Computed values

r2SCAN predicts that the gamma-brass Au5Cd8(100) surface (remark: perhaps lowered by a distortion) has a surface energy of 0.76 J/m2.

r2SCAN predicts that the Sc5Se2(010) surface (C2/c) has a surface energy of 1.13 J/m2.

r2SCAN+rVV10 predicts that the NbAs(110) surface (I4_1md) has a surface energy of 2.26 J/m2.

r2SCAN gives the (012) surface of Ti2BeB3 (Pmm2) a surface energy of 3.11 J/m2.

r2SCAN predicts that the (001) surface of NiGa7(BF4)8 (P1) (remark: perhaps lowered by a distortion) has a surface energy of 0.12 J/m2.

r2SCAN gives the Ba8Sr7Bi8In8ZrO48(10-1) surface (P1) (remark: may be polar) a surface energy of 0.97 J/m2.

r2SCAN+rVV10 predicts that the (211) surface of ErFeRu (Imma) has a surface energy of 2.20 J/m2.

r2SCAN gives the ordered In0.125Al0.875N(010) surface (Cm) a surface energy of 2.97 J/m2.

r2SCAN gives the V2Ga5(201) surface (P4/mbm) a surface energy of 1.53 J/m2.

r2SCAN gives the LiLa2RuO6(100) surface (P2_1/c) a surface energy of 1.06 J/m2.

r2SCAN+rVV10 gives the cubic pyrochlore Cd2Nb2O7(331) surface (remark: may be polar) a surface energy of 1.49 J/m2.

r2SCAN predicts that the Rb2Pb4O7(-221) surface (P-1) has a surface energy of 0.50 J/m2.

r2SCAN predicts that the PrIn2Sn(101) surface (P4/mmm) has a surface energy of 0.76 J/m2.

r2SCAN predicts that the La5In2(31-2) surface (C2/c) has a surface energy of 0.83 J/m2.

PBEsol predicts that the full-Heusler YPd2Sn(331) surface has a surface energy of 1.28 J/m2.

r2SCAN+rVV10 predicts that the RhCd12As23(1-30) surface (P1) (remark: may be polar) has a surface energy of 0.65 J/m2.

r2SCAN predicts that the Ti15OsS32(001) surface (Cm) has a surface energy of 0.43 J/m2.

r2SCAN predicts that the (210) surface of Ho3TlN (Pm-3m) has a surface energy of 1.49 J/m2.

r2SCAN+rVV10 predicts that the L10 PtZn(100) surface has a surface energy of 2.18 J/m2.

r2SCAN gives the Cd3GaO4(001) surface (Pmn2_1) a surface energy of 0.69 J/m2.

r2SCAN predicts that the (11-20) surface of Ti4Rh3 (R-3) has a surface energy of 1.93 J/m2.

r2SCAN predicts that the CaTe2O5(110) surface (P2_1/c) has a surface energy of 0.41 J/m2.

r2SCAN gives the CuAl2-type Zr2Ni(321) surface (treated as non-magnetic) a surface energy of 1.99 J/m2.

r2SCAN+rVV10 predicts that the (110) surface of TiNbTc2 (Fm-3m) has a surface energy of 3.19 J/m2.

r2SCAN predicts that the MgNbFe4(331) surface (F-43m) has a surface energy of 2.36 J/m2.

r2SCAN predicts that the (001) surface of Sr5Sn2Bi (I4/mcm) has a surface energy of 0.52 J/m2.

r2SCAN gives the Pd5AlP(312) surface (P4/mmm) a surface energy of 1.65 J/m2.

r2SCAN predicts that the Mn5Co6Ge(10-12) surface (P-3m1) has a surface energy of 2.20 J/m2.

r2SCAN predicts that the Ti2Ge(010) surface (Pnma) has a surface energy of 2.00 J/m2.

r2SCAN predicts that the CaZn7Sn8As16(112) surface (I-4) has a surface energy of 0.67 J/m2.

r2SCAN predicts that the (20-3) surface of Y8BiSc7O24 (P-1) has a surface energy of 1.24 J/m2.

r2SCAN+rVV10 gives the AgCdInS3(51-2) surface (Cm) a surface energy of 0.57 J/m2.